{"compound": "amorphous InGaZnO4 quenched at 270 K/ps", "system": "O atom (bonded to 2 In and 1 Ga; to 2 In, 1 Ga and 1 Zn without the defect; 3.37 Å from the defect) at an O vacancy (charge +2; the missing O was bonded to 2 In and 1 Ga; nearest metals Ga at 2.1 Å, In at 2.4 Å, In at 2.8 Å, Ga at 3.5 Å and In at 3.8 Å)", "method": "HSE06 on r2SCAN geometries", "remark": "such values missed their lab check; a learned potential made the glass; includes a lasting rearrangement of the glass; the sign means little, as η is near 1", "¹⁷O C_Q [MHz]": -5.12}
{"compound": "amorphous oxide with a metal composition of In:Ga:Zn = 4:2:3", "system": "O atom (of a hydroxyl; neighbours Zn at 1.94 Å (which has 5 O), In at 2.11 Å (5 O); H at 1.017 Å; 1.02 Å from the defect) at interstitial H (charge +1; as a hydroxyl; nearest metals Zn at 2.3 Å, In at 2.4 Å, Ga at 2.5 Å, Zn at 2.7 Å and In at 3.0 Å)", "method": "LAK on r2SCAN geometries", "remark": "such values missed their lab check; a learned potential made the glass; includes a lasting rearrangement of the glass", "¹⁷O C_Q [MHz]": 4.35, "quadrupole asymmetry parameter η": 0.36}